Computed values

| Formula | Space group | System | Functional | Result |
|---|---|---|---|---|
| FeMnLa3S7 | P63 | - | r²SCAN and HSE06 | vibrational frequency with the highest IR intensity 138 cm^-1; intensity of the strongest IR band 910 km/mol; sum of IR intensities 5862 km/mol; highest infrared-active longitudinal optical mode frequency 394 cm^-1 |
| tetragonal lutetium lithium fluoride | - | at 300 kelvin | r²SCAN | cubic anharmonic force as a percentage of the harmonic force at classical thermal displacements 19; percent 4-phonon contribution to τ⁻¹ of heat-carrying phonons 6; off-diagonal contribution to lattice thermal conductivity in percent 8 |
| CaZn5 | P6/mmm | - | r²SCAN | average linear thermal expansion coefficient at 100 K 15.9 ×10⁻⁶ K⁻¹; average linear thermal expansion coefficient at 200 K 20.0 ×10⁻⁶ K⁻¹; average linear thermal expansion coefficient at 300 K 21.0 ×10⁻⁶ K⁻¹; average linear thermal expansion coefficient at 400 K 22.0 ×10⁻⁶ K⁻¹; average linear thermal expansion coefficient at 500 K 22.0 ×10⁻⁶ K⁻¹; average linear thermal expansion coefficient at 700 K 22.0 ×10⁻⁶ K⁻¹ |
| ZnMgAgF6 | C2/c | - | r²SCAN | Ag root mean square displacement (1D RMSD) at 298 K 0.088 Å; Mg root mean square displacement (1D RMSD) at 298 K 0.095 Å; Zn root mean square displacement (1D RMSD) at 298 K 0.097 Å; F root mean square displacement (1D RMSD) at 298 K 0.114 Å |